{"formula": "MgAu7", "sg": "I4/mmm, No. 139", "xc": "r2SCAN", "permittivity at 633 nm (ε1)": -14, "permittivity at 633 nm (ε2)": 4.5}
{"formula": "Pd7InGe2", "sg": "I4/mmm, No. 139", "xc": "r2SCAN", "permittivity at 633 nm (ε1)": -8.1, "permittivity at 633 nm (ε2)": 19}